Computed values

| crystal | space group | theory | result |
|---|---|---|---|
| rhombohedral MnHgO₃ | - | r2SCAN | D_calc 9.53 g cm⁻³; ΔE vs. competing phases 134 meV atom⁻¹; cohesive energy 3.67 eV atom⁻¹ |
| CeLu2Si2C | P4/mmm | r2SCAN | D_calc 7.41 g cm⁻³; ΔE vs. competing phases 135 meV atom⁻¹; cohesive energy 5.51 eV atom⁻¹; density of states at the Fermi level 0.63 per eV per atom |